| formula | symmetry | case | theory | remark | result |
|---|---|---|---|---|---|
| Ge–H oxidation reaction of GeH(GeH₃)₂-H (a model cluster for germanium) with the HO₂⁻ ion in aqueous solution | - | no further explicit waters, etchant at 1 mol/L, one-step oxidation | r²SCAN-D4/SMD//B3LYP-D4 | this method missed its lab check; the change with temperature is unreliable; B3LYP-D4 and ωB97M-V disagree, so the saddle may be misplaced; with so few waters the separated reactants lie too high, so the etchant seems too reactive; ωB97M-V's barriers for Ge and SiGe are far above those from measured etch rates | log10 of the per-bond transition state theory rate in s⁻¹ at 80 °C in 1 M etchant 4.2 |
| gaseous Mo(O)Me⁺ | - | triplet, cation of: methyloxomolybdenum | ωB97M-V//ωB97X-D3(BJ) | the singlet is spin-contaminated, so the true gap is probably about twice this | Eel(S = 0) − Eel(S = 1) 0.28 eV |
| amorphous HfO₂ with 6.7 OH/nm² after adsorption of 5.0 HF/nm² | - | 1.20 nm² surface cell | r²SCAN+rVV10 | a rebuilt layer, which a real surface needn't reach; one patch of a glass that a learned potential made | back-bond scission count per cell 6 |
| titanium aluminide (TiAl) | P4/mmm | one N atom captured by the Al monovacancy, N coordination: 1 Al + 4 Ti | DFT (r2SCAN) | run without spin, though r2SCAN would give the crystal moments | minimum N-Al distance 1.96 Å; minimum N-Ti distance 2.02 Å; distance from N to the nearest occupied ideal Al lattice site 1.90 Å; N displacement from the center of the nearest Al vacancy 2.2 Å |
| gas-phase proton-transfer reaction HfI₄ + HCl → HfClI₃ + HI | - | - | ωB97X-D3(BJ) | - | activation entropy at 298 K and 1 bar relative to the separated reactants on the singlet surface -127.4 J/(mol K); ZPVE term in the enthalpy barrier for the singlet channel with respect to infinitely separated reactants -5.3 kJ/mol |
| Si-terminated CoSi₂(111) surface with one Si atom at 6.1 Å depth replaced by H | - | H sits at the side of the vacancy, whose formation is included | r²SCAN+rVV10 on rescaled rev-vdW-DF2 geometries | the same calculation in rev-vdW-DF2 missed its lab check on pure metals; the thin clean slab is slightly more stable with its upper planes slid | substitution energy (H taken from gaseous ½ H2, Si returned to solid Si) 2.33 eV |
| In–N bond rupture by aqueous HF attack on the [In(OH)₃–NH₂]⁻ cluster used to model InN in alkali | - | 3 extra explicit H2O, [etchant] = 1 M, incoming ligand coordinates to the metal first | ωB97M-V/SMD//B3LYP-D4 | this method missed its lab check; includes the metal's uptake of water; the metal may hold too few waters | ΔG of the reactant complex vs. separated reactants (25 °C) -84.4 kJ/mol; Gibbs energy of activation Δ‡G for TS1 measured from the isolated reactants (formation of the In-F bond, 25 °C) -59.5 kJ/mol; Gibbs energy with respect to the infinitely separated reactants of the intermediate with the bond intact and a new group other than water coordinated to the metal at 25 °C -100.3 kJ/mol; ΔG_TS2 relative to the free reactants (In-N breaking, T = 25 °C) -60.6 kJ/mol; Gibbs free energy of the product complex relative to the separated reactants at 25 °C -64.0 kJ/mol |
| NbCoSi | Pnma | DFT-r2SCAN optimised structure, b0 < a0 < c0 | LAK + Boltzmann transport with a constant relaxation time | the same calculation in r2SCAN missed its lab check on Hall coefficients for a constant mean free path; the mean Hall coefficient's sign depends on the scattering that is assumed | ordinary RH (B ∥ a, B → 0, 295 K) -17.2 ×10⁻¹⁰ m³/C; 295 K ordinary Hall coeff. (low field, B along b, − for electrons, + for holes) 1.35 ×10⁻¹⁰ m³/C; normal Hall coefficient at 295 K in a weak magnetic field parallel to c (negative for n-type conduction) 1.42 ×10⁻¹⁰ m³/C; orientationally averaged weak-field ordinary Hall coefficient at 295 K -4.82 ×10⁻¹⁰ m³/C |
| monoclinic zirconia | P2₁/c | Au_Zr, each chemical potential set to the energy per atom of the pure element | rev-vdW-DF2 with HSE06 band edges | not checked against measurements | formation energy (EF = Eg/2) 11.01 eV; thermodynamically stable charge state at EF = E_VBM + Eg/2 -1 e |
| Be + Sc system (two neutral atoms in free space) | - | most stable electronic state found, E = 0 for the dissociated atoms | scalar-relativistic MP2 | not checked against measurements; less sure, as one determinant describes the pair poorly | interatomic potential at 1.3 Å 8.279 eV; interatomic potential at 1.8 Å 2.069 eV; interatomic potential at 2.2 Å 0.852 eV |
| HfBe₂ | P6/mmm | at the r2SCAN equilibrium geometry | r²SCAN + Boltzmann transport with a constant mean free path | this method missed its lab check; the lattice has imaginary phonons at 295 K in one or more functionals | apparent Hall density at T = 295 K based on the magnitude of the average RH 4.38 ×10²² cm⁻³; 295 K Hall mobility per nm of MFP 1.58 cm² V⁻¹ s⁻¹ |
| HF + Si(OH)₂(NH₂)(OSiH₃) → SiF(OH)₂(NH₂) + SiH₃(OH) (in water) | - | un-ionized molecules at 1 M in pure water, without explicit solvation | LC-ωPBE-D3(BJ)/SMD//B3LYP-D4 | checked against only a few measurements; the continuum hydrates HF too weakly | free-energy change ΔG from reactants to products at 25 °C -30.6 kJ/mol |
| bilayer of a-HfO₂ on top of a-In₃GaZn₂O₈ | - | Zn atom (bonded to 3 O at 1.90 to 1.98 Å and 1 F at 1.99 Å; bonded to the added F; 1.4 Å into the amorphous In3GaZn2O8 from the interface) at an O vacancy with added F (charge +1; 0.6 Å into the amorphous In3GaZn2O8 from the interface) in a stack | HSE06 ΔSCF | atoms' shifts narrowly missed their lab check; one small model of the interface; includes a wider rearrangement of the stack | Zn 2p CLS vs. mean BE inside defect-free a-In₃GaZn₂O₈ 0.48 eV |
| SiO₂/GaN(11̄00) interface with a nearby oxygen vacancy | - | distance to interface 2 = 0.7 Å, in a-SiO₂, nearest neighbors 1 × Ga, 1 × Si | hybrid DFT (HSE06) | one site in one model; shallow levels aren't counted | equilibrium charge state with EF = E_VBM of GaN 2 e; stable charge state at the CBM of GaN 0.00 e |
| InGaZnO4 | P2/m | Hf on In's site next to a vacancy of Zn, Ga and Zn ordered in rows, charge 0, spin 1/2, on the In site with 6 O at a mean 2.19 Å, about C1 symmetry, nucleus: O with 2 Ga at 1.86 to 2.18 Å and 2 Zn at 2.01 to 2.02 Å, 2.53 Å from the atom with the most spin | r²SCAN on HSE06 geometries | this charge is never the stable one | e²qQ/h for ¹⁷O -2.73 MHz; spin-up minus spin-down electron count in the atom's Voronoi cell 0.096 electrons |
| diamond (carbon) | - | Siᵢ | hybrid DFT (HSE06) | a lower state may be missing; not converged with the cell's size; this method missed its lab check on levels | free-to-bound emission linewidth at 300 K (hole capture in charge state -1) 0.39 eV |
| amorphous SiOₓ with x = 1.5 (modelled as Si44O66) | - | one H2O molecule, at one cell's bottleneck, in a ring of 8 Si and 6 O atoms, centred 2.11 Å from the nearest atom of the undisturbed glass, closest contact H to O 1.64 Å | r²SCAN+rVV10 | not checked against measurements; the glass is a bond-switching model | gas permeation barrier, taken as the maximum insertion energy along the easiest path through the glass with respect to the free gas 0.45 eV; percolation barrier for diffusion through the glass, measured from the deepest site 1.10 eV; ΔZPE (permeation barrier) 0.12 eV |
| methyl-terminated amorphous SiO₂ with residual OH (2.8 Si-CH₃ and 1.4 OH per nm²), a model of SiOCH | - | reaction O-H* + CoCp2 → O-Co(C5H5)* + CpH (CoCp2 = bis(cyclopentadienyl)cobalt) at a full inhibitor layer of (dimethylamino)trimethylsilane (bound by SiMe3(NMe2) + H* → SiC3H9* + C2H7N; 0.7 per nm²), 1.45 nm² supercell, gas pressure 10 Pa | transition-state theory on r²SCAN+rVV10 | not checked against measurements; one patch of a glass that a learned potential made; the slab may have a lower form; with estimated vibrations | Arrhenius activation energy of the surface reaction starting from the adsorbed state at 250 °C 1.61 eV; base-10 logarithm of the Arrhenius A factor for reaction from the adsorbed precursor state in s⁻¹ at 250 °C 12.1; decadic logarithm of the rate coefficient in s⁻¹ for reaction out of the adsorbed state at 250 °C -3.5; log kb (base 10, backward reaction, s⁻¹) at 250 °C 7.0; kB T² d ln k_des/dT for the gaseous product at 250 °C 1.13 eV; log10 of the attempt frequency for desorption of the volatile product in s⁻¹ at 250 °C 19.2 |
| gaseous Zn(GeH3)Cl | - | name: chloro(germyl)zinc | B2GP-PLYP-D3(BJ)//ωB97X-D3(BJ) | not checked against measurements | vertical ionization energy 10.36 eV; adiabatic ionisation potential (AIP) 9.69 eV; adiabatic electron affinity 0.64 eV; VDE of the anion 1.65 eV |
| the reaction OBO* → BO* + O* on Rh(211) | - | - | rev-vdW-DF2 | this method missed its lab check; the barrier may be too low, as DFT didn't follow the whole path | reaction barrier measured from the adsorbed reactant 1.50 eV |
| Mn substituting for Al at the (211) twin boundary in θ-CuAl₂ | - | area per solute atom of 0.74 nm² | RPBE | not checked against measurements | impurity segregation energy at the most favourable site with respect to a substitutional lattice site in bulk CuAl₂ (negative = exothermic) -0.43 eV |
| hexagonal La2O3 | P-3m1 | Ni on La's site | DFT (r2SCAN) | - | number of unpaired electrons in the +3 charge state 2; number of unpaired electrons in the 0 charge state 1; number of unpaired electrons in the -1 charge state 2; number of unpaired electrons in the -2 charge state 1; number of unpaired electrons in the -3 charge state 0.0; on-site magnetic moment of Ni in the +3 charge state, integrated over the PAW sphere 1.05 Bohr magnetons |
| β-Ga2O3 | C2/m | W on Ga's site, on the Ga site with 6 O neighbours at a mean 2.00 Å, net spin 1 μB at charge +2 and 2 μB at charge +1 | DFT (r2SCAN) | this method missed its lab check | (2+/+) defect level above the top of the valence band 2.27 eV; (2+/+) defect level below the bottom of the conduction band 0.76 eV |
| interstitial H in amorphous In-Ga-Zn oxide (In:Ga:Zn = 2:1:3) | - | 162-atom sample no. 7, Fermi level at the conduction band minimum, against ½H2 | DD-PBE0 | a learned potential made the glass; not checked against measurements | formation energy of the energetically most favourable site, charge +1 -0.69 eV; ΔEf(q = -1) at the lowest-energy site, with q = -1 limited to the hydride 0.44 eV |
| single S-for-Mo substitution in a freestanding 2H-MoS₂ monolayer strained in plane to εxx = εyy = +4% | - | - | r²SCAN+rVV10 | such values missed their lab check | (+/0) defect level above the top of the valence band -0.38 eV; (+/0) defect level below the bottom of the conduction band 1.26 eV; Fermi-level position of the +1/0 charge-state transition, with the vacuum level as zero -6.28 eV; (0/−) defect level above the top of the valence band 0.99 eV; (0/−) defect level below the bottom of the conduction band -0.11 eV; Fermi-level position of the 0/-1 charge-state transition, with the vacuum level as zero -4.91 eV |
| product complex for the gas-phase protonolysis reaction Ir(CH₂CHCH₂)(CO)₃ + HCl → IrCl(CO)₃ + CH₃CHCH₂ | - | singlet spin state | ωB97X-D3(BJ) | - | ΔS(298 K, 1 bar) relative to separated reactants -137.3 J/(mol K); q_Hirshfeld (first reactant fragment) 0.24 e |
| intermediate of the gas-phase ligand exchange MoH2Cp2 + Al(CH3)3 → MoH2(CH3)Cp + Al(CH3)2Cp | - | singlet, with both the reactant and the product bonds | ωB97X-D3(BJ) | - | length of the Mo–C bond that is cleaved in the reaction 2.41 Å; Mo-C MBO (bond broken on reaction) 0.85; length of the Al–C bond that is cleaved in the reaction 2.09 Å; Al-C MBO (bond broken on reaction) 0.61; separation of the molybdenum and carbon atoms between which the reaction forms a bond 2.30 Å; Mayer bond order of the Mo–C bond formed in the reaction 0.58 |
| germanium (Ge) | - | Cuᵢ, each chemical potential set to the energy per atom of the pure element | hybrid DFT (HSE06) | an unsure finite-size correction; a lower state may be missing; not checked against measurements | formation energy (EF = Eg/2) 1.70 eV; thermodynamically stable charge state at EF = E_VBM + Eg/2 1 e; defect formation energy of the +1 charge state for EF at the valence band edge 1.32 eV |
| titanium nitride (TiN) | Fm3̄m | uniaxial strain ⊥ (110), zero transverse strain | DFT (PBEsol) | not checked against measurements; in r2SCAN an instability sets in before the peak | theoretical strength in uniaxial strain, taken at the first true-stress peak 60.2 GPa; engineering strain corresponding to the ideal tensile strength 30 % |
| reaction Ni(iPr-amd)2* → Ni(CH3CH(CH3)NC(CH3)NC(CH3)CH3)(iPr-amd)* + H* on Al/Ni-terminated NiAl(110) | - | iPr-amd: N,N'-diisopropylacetamidinate | RPBE//rev-vdW-DF2 | - | TS energy vs. gas-phase reactant 2.22 eV |
| V₃B₂ | P4/mbm | - | DFT (PBEsol) | not checked against measurements | resistivity–mean free path product for transport along a, constant-λ approximation 15.9 ×10⁻¹⁶ Ω m²; ρλ along the c axis at constant λ 9.69 ×10⁻¹⁶ Ω m²; direction-averaged ρ₀λ product (constant mean free path approximation) 13.1 ×10⁻¹⁶ Ω m² |
| gas-phase dissociation Ga(allyl)Me → Ga(allyl) + CH3 | - | - | PBE0-D3(BJ)//ωB97X-D3(BJ) | not checked against measurements | bond dissociation energy at 0 K 1.19 eV |